V_B^0 in dinickel boride (I4/mcm) (24-atom cell, Ni-rich) was studied in PET-OMat-S (machine-learned potential), where its E_form equals 0.23 eV.
Within DFT (PBEsol), B2 HfRu(110) surface (4.5 Å film) is found to have an average DOS within approximately ±0.2 eV of the Fermi level of 0.634 states/eV per atom.
tetralithium orthosilicate (Cmcm) was studied in DFT-LDA, where its reciprocal of the direction-averaged inverse hole effective mass equals 2.642 mₑ.
rock-salt lutetium bismuthide was studied in DFT (PBE), where its mean atomic volume equals 30.2 A^3/atom.
Se_Mo^0 (next to 6 S) in MoWS3Se (P3m1) (36-atom cell, from the pure elements) was studied in r2SCAN+rVV10 (remark: doubtful: it includes the strain energy of another functional's geometry), where its E_form equals 6.31 eV.
Within RPBE, the (110) surface of rock-salt CsF (Fm-3m) (4.3 Å film) is found to have a calculated energy gap of 4.21 eV. As measured, bulk CsF (Fm-3m) has a band gap of 10.0 eV.
Within MACE-MPA-0 (machine-learned potential), Cr_Mn in Cu3Au-type MnPt3 (1 in 8) is found to have a ΔE_sub of 0.64 eV.
LiRh2As(110) surface (Fm-3m) (10.3 Å film) was studied in r2SCAN+rVV10, where its E_vac − E_F equals 4.13 eV.
Within PET-OMAD-S+D3(BJ) (machine-learned potential), zinc silicon nitride(11-20) surface (R3m) (7.6 Å film) is found to have a surface energy γ of 1.65 J/m2.
hcp cadmium metal(10-11) surface (P63/mmc) (14.3 Å film) was studied in DFT (PBEsol) (remark: doubtful: it includes the strain energy of another functional's geometry), where its surface energy γ equals 0.54 J/m2. Experiment gives Cd (phase not stated) a mean surface energy of 0.67 J/m² (573 K).
FeNiCl4 (C2/m) was studied in rev-vdW-DF2, where its largest local magnetic moment (spin contribution) equals 3.543 μ_B.
Within DFT (PBE), Ga substituting for Al (next to 9 Al and 5 Ru) in Ru2Al3 (I4/mmm) (1 in 27) (remark: doubtful: it includes the strain energy of another functional's geometry) is found to have a ΔE_sub of 0.61 eV.
A (110)-oriented slab of NiFe (about 9 Å thick ({100} on the underlying cubic axes), with Cu for the outermost Fe) was studied in DFT (PBE), where its magnetization M equals 1.11 μ_B/atom.
Within LDA (VWN), L12-ordered Fe3Pt(111) surface (8.6 Å film) is found to have a spin polarization around the Fermi energy of -65.83 % and a largest local magnetic moment (spin contribution) of 2.813 μ_B.
Within r2SCAN meta-GGA, Nb_Hf (site 2 of 2) in Hf2GeSiO8 (C2) (1 in 4) is found to have a cell spin magnetic moment of 1 μ_B and a largest local magnetic moment (spin contribution) of 0.803 μ_B.
4H-zinc(II) sulfide (P63mc) was studied in DFT (PBEsol), where its a-axis length equals 3.789 angstrom and its lattice constant c equals 12.40 angstrom. Measurements on ZnS (P63mc) find a = 3.814, c = 12.46 Å (4H).